Calculations on carbon on the oxygen site with added hydrogen near the interface of a-SiO2 on a-InGaZnO4 (depth in a-InGaZnO4 = 2.5 Å, relative to interface 2) with TASK (remark: one site in one model; a metastable level in HSE06; includes a wider rearrangement of the stack; an unsure charge correction; its depth differs with its charge; the same calculation in HSE06 missed its lab check) yield a thermodynamic charge-state transition energy (+2/+1) measured from the valence band top of amorphous InGaZnO4 of 1.45 eV.